Calculated properties

Compound & Case & Method & Remark & Change in adsorption energy from the clean surface (positive if weaker) [eV] \\
\hline
HCO coadsorbed with acac on Ir(111) (acac preadsorbed at 1.9 nm⁻²) & 1.61 nm² cell, acac: acetylacetonate & rev-vdW-DF2 & this method missed its lab check on clean surfaces; the clean surface's cell may differ in width & -0.01 \\
HI on the TMM-covered Ru(0001) surface (2.9 TMM nm⁻²) & 1.02 nm² cell, tmm: trimethylenemethane & RPBE//rev-vdW-DF2 & the same calculation in rev-vdW-DF2 missed its lab check on clean surfaces; an adsorbed state may be short-lived; it binds differently on the clean surface & 0.25 \\
Al(C2H5)3 on Al/Ni-terminated NiAl(110) + 1.2 iPr-dad/nm² precoverage & 1.64 nm² cell, iPr-dad: 1,4-diisopropyl-1,4-diazabutadiene & rev-vdW-DF2 & this method missed its lab check on clean surfaces; the clean surface's cell may differ in width & 0.00 \\
adsorbed CH3OH on Mo(110) with preadsorbed C6H6 at 1.7 per nm² & simulation cell of 1.75 nm² in the surface plane & RPBE//rev-vdW-DF2 & the same calculation in rev-vdW-DF2 missed its lab check on clean surfaces; the clean surface's cell may differ in width & 0.29 \\
MoCl4* on Si-terminated Mo3Si(110) precovered by CH3* at 7.4 nm⁻² & simulation cell of 1.35 nm² in the surface plane & rev-vdW-DF2 & this method missed its lab check on clean surfaces; it may split as it lands; the layer has a lower arrangement that the search missed; it binds differently on the clean surface & 2.93 \\
HI adsorbed on Rh(111) precovered with 1.9 (Cp) per nm² & 1.57 nm² cell & rev-vdW-DF2 & this method missed its lab check on clean surfaces; an adsorbed state may be short-lived; the clean surface was searched harder than the layer; the clean surface's cell may differ in width & 0.13 \\
SiH3N(CH3)2/IrSi(011) (b < a < c setting, Si-terminated) with 7.6 Si/nm² preadsorbed & simulation cell of 1.57 nm² in the surface plane & optB88-vdW//rev-vdW-DF2 & the same calculation in rev-vdW-DF2 missed its lab check on clean surfaces; a pose with a barely broken bond is lower; an adsorbed state may be short-lived; it may split as it lands & 0.47 \\
SiH2Cl2 adsorbed on Si-terminated NbSi2(10-12) precovered with 6.5 Br per nm² & 1.53 nm² cell & rev-vdW-DF2 & this method missed its lab check on clean surfaces; the surface itself rearranges; an adsorbed state may be short-lived; it binds differently on the clean surface & 0.60 \\